DFT results

| compound | space group | case | theory | remark | result |
|---|---|---|---|---|---|
| WC | P-6m2 | Br trapped at a vacancy of C, Br next to 6 W and 8 C, including the vacancy's formation, Br taken from HBr with release of H2, removed C referred to the pure element | DFT-r2SCAN | not checked against measurements | dissolution energy neglecting zero-point vibrations 6.37 eV; dissolution energy including zero-point vibrational energy 6.40 eV |
| interstitial H in non-crystalline In-Sn oxide of metal ratio In:Sn = 9:1 | - | charge: -1, H–In bonds: 1.81 Å and 2.16 Å, nearest O to H: 2.38 Å | DFT-r2SCAN | a learned potential made the glass; this method's wavenumbers just missed their lab check | highest-frequency H vibrational mode (harmonic) 1521 cm-1; Bader net charge on hydrogen -0.42 e |